{"formula": "(101)-oriented α-cristobalite SiO2 with a single-silanol surface concentration of 4.9 × 10¹⁴ cm⁻²", "case": "Zr atom (in C9H24N3O3Zr; bonded to 3 N, and to 2 O of the surface) of the adsorbed product of the step O-Zr(NEtMe)3* + O3 → O-Zr(NEtMe)2(NMeCHMe-OOOH)* (earlier: Zr(NEtMe)4 binds at O-H and loses NEtMe as HNEtMe), coverage 0.61 per nm²", "xc": "r2SCAN+rVV10", "remark": "the product may have lower forms", "shortest bond length Zr-N [Å]": 2.04, "longest bond length Zr-N [Å]": 2.15, "shortest bond length Zr-O (to the surface) [Å]": 2.03, "longest bond length Zr-O (to the surface) [Å]": 2.52, "height above the adsorbate-free surface's top heavy atom [Å]": 1.4}